{"formula": "aqueous-phase reaction of H2O with Si(SiH3)F2-SiH3 (Si cluster model) that breaks the Si-Si bond", "case": "alternative associative route rather than the lowest found, in neat water with 3 additional explicit waters", "xc": "ωB97M-V/C-PCM//B3LYP-D4", "remark": "this method missed its lab check", "Gibbs free energy barrier at 25 °C (largest rise from the reactants or any preceding minimum) [kJ/mol]": 96.1}
{"formula": "the aqueous cleavage of the Si-Si bond of SiH2(SiH3)-SiH3 (a cluster model of silicon) by HF", "case": "3 further explicit waters, etchant at 1 mol/L, direct path with no adduct", "xc": "DLPNO-CCSD(T)/CBS//B3LYP-D4 plus ωB97M-V/SMD solvation", "remark": "this method missed its lab check", "Gibbs free energy barrier at 25 °C (largest rise from the reactants or any preceding minimum) [kJ/mol]": 117.9, "log10 of the reaction rate per bond in 1/s from the Eyring equation at 25 °C with 1 M etchant": -7.9}
{"formula": "H2F3⁻ attack on a Si(OSiH3)3-OH cluster representing SiO2 with Si–O bond rupture in aqueous medium", "case": "3 additional explicit water molecules, 1 M etchant, associative pathway, not the lowest path found", "xc": "r2SCAN-D4/SMD//B3LYP-D4", "remark": "this method missed its lab check", "Gibbs free energy barrier at 25 °C (largest rise from the reactants or any preceding minimum) [kJ/mol]": 42.5}
{"formula": "the aqueous cleavage of the Si-O bond of Si(OH)3-OSiH3 (a cluster model of SiO2) by HO2⁻ (keeping its O-O bond)", "case": "3 further explicit waters, etchant at 1 mol/L, associative path", "xc": "DLPNO-CCSD(T)/CBS//B3LYP-D4 plus ωB97M-V/SMD solvation", "remark": "this method missed its lab check", "Gibbs free energy barrier at 25 °C (largest rise from the reactants or any preceding minimum) [kJ/mol]": 68.2, "log10 of the reaction rate per bond in 1/s from the Eyring equation at 25 °C with 1 M etchant": 0.8}
{"formula": "aqueous cleavage of the Si-Ge bond of Si(OSiH3)(GeH3)2-GeH3 (a cluster model of SiGe under its native oxide) by F⁻", "case": "3 additional explicit water molecules, 1 M etchant, associative pathway, not the lowest path found", "xc": "LC-ωPBE-D3(BJ)/SMD//B3LYP-D4", "remark": "this method missed its lab check; rough, as a constrained structure stands in for a saddle; ωB97M-V's barriers for Ge and SiGe are far above those from measured etch rates", "Gibbs free energy barrier at 25 °C (largest rise from the reactants or any preceding minimum) [kJ/mol]": 86.8}
{"formula": "the aqueous oxidation of the Si-Si bond of Si(SiH3)(OH)2-SiH3 (a cluster model of silicon) by H2SO5", "case": "3 further explicit waters, etchant at 1 mol/L, its parts already together, one-step oxidation", "xc": "LC-ωPBE-D3(BJ)/SMD//B3LYP-D4", "remark": "this method missed its lab check; B3LYP-D4 and ωB97M-V disagree, so the saddle may be misplaced", "Gibbs free energy barrier at 25 °C (largest rise from the reactants or any preceding minimum) [kJ/mol]": 146.1, "log10 of the reaction rate per bond in 1/s from the Eyring equation at 25 °C with the preassociated etchant complex at 1 M": -12.8}
{"formula": "breaking in water of the silicon–oxygen bond of Si(OH)F2-OSiH3, a cluster mimicking SiO2, by NH2OH binding through its own oxygen", "case": "3 additional explicit water molecules, 1 M etchant, associative pathway, not the lowest path found", "xc": "LC-ωPBE-D3(BJ)/SMD//B3LYP-D4", "remark": "this method missed its lab check", "Gibbs free energy barrier at 25 °C (largest rise from the reactants or any preceding minimum) [kJ/mol]": 81.0}
{"formula": "the aqueous cleavage of the Si-O bond of Si(OH)F2-OSiH3 (a cluster model of SiO2) by water", "case": "3 further explicit waters, in pure water, associative path", "xc": "LC-ωPBE-D3(BJ)/SMD//B3LYP-D4", "remark": "this method missed its lab check", "Gibbs free energy barrier at 25 °C (largest rise from the reactants or any preceding minimum) [kJ/mol]": 45.6, "per-bond log10 TST rate (rate in s⁻¹) in water alone at T = 25 °C": 4.8}
{"formula": "oxidation by aqueous HOCl of the Si–Si bond in silicon modeled as a Si(SiH3)F2–SiH3 cluster", "case": "multistep oxidation in 1 M etchant with 3 extra explicit solvent waters", "xc": "ωB97M-V/SMD//B3LYP-D4", "remark": "this method missed its lab check", "Gibbs free energy barrier at 25 °C (largest rise from the reactants or any preceding minimum) [kJ/mol]": 63.3, "log10 of the reaction rate per bond in 1/s from the Eyring equation at 25 °C with 1 M etchant": 1.7, "log_10 of the second-order transition-state theory rate constant per bond in M⁻¹ s⁻¹ (25 °C, dilute limit)": 1.7}
{"formula": "aqueous-phase Si–F bond breaking induced by the OH⁻ ion in Si(SiH3)3–F (model cluster for halogen-etched silicon)", "case": "associative pathway, 6 additional explicit waters, etchant concentration 1 mol/L", "xc": "LC-ωPBE-D3(BJ)/SMD//B3LYP-D4", "remark": "this method missed its lab check; rough, as its top isn't a saddle", "Gibbs free energy barrier at 25 °C (largest rise from the reactants or any preceding minimum) [kJ/mol]": 23.0, "log10 of the reaction rate per bond in 1/s from the Eyring equation at 25 °C with 1 M etchant": 8.8}
{"formula": "the aqueous cleavage of the Ga-P bond of Ga(OH)2(H2O)-PH2 (a cluster model of GaP) by acetic acid", "case": "3 further explicit waters, etchant at 1 mol/L, a path on which the metal first binds the new group", "xc": "ωB97M-V/C-PCM//B3LYP-D4", "remark": "this method missed its lab check; the metal has fewer neighbors than in many solids, so may react far more easily than its film; the metal may hold too few waters; ωB97M-V's barriers on metals are below measured ones", "Gibbs free energy barrier at 25 °C (largest rise from the reactants or any preceding minimum) [kJ/mol]": 72.7, "log10 of the reaction rate per bond in 1/s from the Eyring equation at 25 °C with 1 M etchant": 0.1}
{"formula": "silicon–fluorine bond cleavage by NH3 in aqueous media on a halogen-etched silicon surface modeled as a Si(SiH3)3–F cluster", "case": "associative pathway, 3 additional explicit waters, etchant concentration 1 mol/L", "xc": "DLPNO-CCSD(T)/CBS//B3LYP-D4 plus ωB97M-V/SMD solvation", "remark": "this method missed its lab check", "Gibbs free energy barrier at 25 °C (largest rise from the reactants or any preceding minimum) [kJ/mol]": 88.7, "log10 of the reaction rate per bond in 1/s from the Eyring equation at 25 °C with 1 M etchant": -2.7}
{"formula": "NH3-assisted hydrolysis of the Si–Si bond in the silicon cluster model Si(SiH3)2(OH)-SiH3 in aqueous solution", "case": "associative pathway, 3 additional explicit waters, etchant concentration 1 mol/L", "xc": "r2SCAN-D4/SMD//B3LYP-D4", "remark": "this method missed its lab check; rough, as its top isn't a saddle", "Gibbs free energy barrier at 25 °C (largest rise from the reactants or any preceding minimum) [kJ/mol]": 80.4, "log10 of the reaction rate per bond in 1/s from the Eyring equation at 25 °C with 1 M etchant": -1.3}
{"formula": "aqueous cleavage of the Ga-N bond of Ga(OH)2(H2O)-NHGa(OH)2(H2O) (a cluster model of GaN) by oxalic acid", "case": "3 additional explicit water molecules, 1 M etchant, pathway in which the metal first binds the incoming group", "xc": "PBE0-D3(BJ)/SMD//B3LYP-D4", "remark": "this method missed its lab check; rough, as its top isn't a saddle; the metal has fewer neighbors than in many solids, so may react far more easily than its film; the metal may hold too few waters; ωB97M-V's barriers on metals are below measured ones; forms with a further bridge, which can be much lower, were left out", "Gibbs free energy barrier at 25 °C (largest rise from the reactants or any preceding minimum) [kJ/mol]": 69.6, "log10 of the reaction rate per bond in 1/s from the Eyring equation at 25 °C with 1 M etchant": 0.6}
{"formula": "Al–O bond cleavage by HCl in the aluminum silicate cluster model Al(OH)2(H2O)-OSi(OH)3 in aqueous solution", "case": "microsolvated by 3 additional H2O, c(preassociated etchant) = 1 mol/L, entering ligand first adds to the metal center", "xc": "ωB97M-V/SMD//B3LYP-D4", "remark": "this method missed its lab check; the metal has fewer neighbors than in many solids, so may react far more easily than its film; the metal may hold too few waters; ωB97M-V's barriers on metals are below measured ones; forms with a further bridge, which can be much lower, were left out", "Gibbs free energy barrier at 25 °C (largest rise from the reactants or any preceding minimum) [kJ/mol]": 42.2, "log10 of the reaction rate per bond in 1/s from the Eyring equation at 25 °C with the preassociated etchant complex at 1 M": 5.4}
{"formula": "H3PO4 attack on a Si(OH)3-OSiF3 cluster representing SiO2 with Si–O bond rupture in aqueous medium", "case": "3 additional explicit water molecules, 1 M etchant, associative pathway, not the lowest path found", "xc": "ωB97M-V/SMD//B3LYP-D4", "remark": "this method missed its lab check", "Gibbs free energy barrier at 25 °C (largest rise from the reactants or any preceding minimum) [kJ/mol]": 75.8}
{"formula": "the aqueous cleavage of the Si-N bond of Si(NH2)3-N(CH3)2 (a cluster model of SiCN) by F⁻", "case": "3 further explicit waters, etchant at 1 mol/L, associative path", "xc": "PBE0-D3(BJ)/SMD//B3LYP-D4", "remark": "this method missed its lab check; ωB97M-V's Si-N barriers are far below those from measured etch rates", "Gibbs free energy barrier at 25 °C (largest rise from the reactants or any preceding minimum) [kJ/mol]": 74.3, "log10 of the reaction rate per bond in 1/s from the Eyring equation at 25 °C with 1 M etchant": -0.2}
{"formula": "splitting of YF2(H2O)-OY(OH)2(H2O) (Y2O3 model cluster) at the Y–O bond by H2O2 (its O–O bond remaining unbroken) under aqueous conditions", "case": "3 additional explicit water molecules, 1 M etchant, pathway in which the metal first binds the incoming group", "xc": "PBE0-D3(BJ)/SMD//B3LYP-D4", "remark": "this method missed its lab check; the metal has fewer neighbors than in many solids, so may react far more easily than its film; the metal may hold too few waters; ωB97M-V's barriers on metals are below measured ones; forms with a further bridge, which can be much lower, were left out", "Gibbs free energy barrier at 25 °C (largest rise from the reactants or any preceding minimum) [kJ/mol]": 30.5, "log10 of the reaction rate per bond in 1/s from the Eyring equation at 25 °C with 1 M etchant": 7.4}
{"formula": "H2SO4 attack on a Si(OSiH3)(OH)2-OSiH3 cluster representing SiO2 with Si–O bond rupture in aqueous medium", "case": "reactants plus 3 explicit H2O, preformed etchant complex conc. 1 M, associative mechanism, alt. to lowest path found", "xc": "LC-ωPBE-D3(BJ)/SMD//B3LYP-D4", "remark": "this method missed its lab check", "Gibbs free energy barrier at 25 °C (largest rise from the reactants or any preceding minimum) [kJ/mol]": 87.9}
{"formula": "cleavage of the Si–Ge bond by aqueous F⁻ in the SiHF2-GeH3 cluster model of SiGe", "case": "associative pathway, 3 additional explicit waters, etchant concentration 1 mol/L", "xc": "r2SCAN-D4/SMD//B3LYP-D4", "remark": "this method missed its lab check; ωB97M-V's barriers for Ge and SiGe are far above those from measured etch rates", "Gibbs free energy barrier at 25 °C (largest rise from the reactants or any preceding minimum) [kJ/mol]": 40.6, "log10 of the reaction rate per bond in 1/s from the Eyring equation at 25 °C with 1 M etchant": 5.7}
{"formula": "water attack in the aqueous phase that breaks the Si–Si bond of Si(OH)F-Si on a (100)-type edge of a ten-atom silicon cage passivated with hydrogen", "case": "alternative associative route rather than the lowest found, in neat water with 3 additional explicit waters", "xc": "LC-ωPBE-D3(BJ)/SMD//B3LYP-D4", "remark": "this method missed its lab check", "Gibbs free energy barrier at 25 °C (largest rise from the reactants or any preceding minimum) [kJ/mol]": 88.9}
{"formula": "OH⁻-mediated Si–O bond scission in [Si(OH)3–OB(OH)3]⁻ (borosilicate glass cluster model) in water", "case": "associative pathway, 3 additional explicit waters, etchant concentration 1 mol/L", "xc": "ωB97M-V/SMD//B3LYP-D4", "remark": "this method missed its lab check; continuum solvation is poor at so high a charge", "Gibbs free energy barrier at 25 °C (largest rise from the reactants or any preceding minimum) [kJ/mol]": 59.9, "log10 of the reaction rate per bond in 1/s from the Eyring equation at 25 °C with 1 M etchant": 2.3, "log_10 of the second-order transition-state theory rate constant per bond in M⁻¹ s⁻¹ (25 °C, dilute limit)": 2.8}
{"formula": "aqueous cleavage of the Al-N bond of Al(OH)2(H2O)-NHAl(OH)2(H2O) (a cluster model of AlN) by H2O2 (keeping its O-O bond)", "case": "3 additional explicit water molecules, 1 M etchant, pathway in which the metal first binds the incoming group", "xc": "LC-ωPBE-D3(BJ)/SMD//B3LYP-D4", "remark": "this method missed its lab check; the metal has fewer neighbors than in many solids, so may react far more easily than its film; the metal may hold too few waters; ωB97M-V's barriers on metals are below measured ones; forms with a further bridge, which can be much lower, were left out", "Gibbs free energy barrier at 25 °C (largest rise from the reactants or any preceding minimum) [kJ/mol]": 64.2, "log10 of the reaction rate per bond in 1/s from the Eyring equation at 25 °C with 1 M etchant": 1.5}
{"formula": "the aqueous oxidation of the Si-H bond of SiH-H on an edge of a ten-atom cage cut from silicon and capped with H, as on a (100) face (a cluster model of silicon) by peracetic acid", "case": "3 further explicit waters, etchant at 1 mol/L, multistep oxidation", "xc": "ωB97M-V/SMD//B3LYP-D4", "remark": "this method missed its lab check", "Gibbs free energy barrier at 25 °C (largest rise from the reactants or any preceding minimum) [kJ/mol]": 134.5, "log10 of the reaction rate per bond in 1/s from the Eyring equation at 25 °C with 1 M etchant": -10.8, "log_10 of the second-order transition-state theory rate constant per bond in M⁻¹ s⁻¹ (25 °C, dilute limit)": -10.8}